AcZnAsO [P4/nmm], (101) surface, 7.6 Å film
functional: hybrid DFT (HSE06)
theoretical minimum direct energy gap: 1.459 eV

(11-20) Ca4La surface [No. 166], 5.7 Å thick
functional: DFT (r2SCAN)
theoretical band gap: 0.00 eV

ordered Hf0.5Ti0.5As0.5P0.5 [No. 164]
functional: PET-MAD-S 1.6 (machine-learned potential)
bulk modulus: 129 GPa

Sc3P2 [No. 62]
functional: DFT-PBEsol
density of states within about 0.4 eV of the Fermi energy: 0.753 states/eV per atom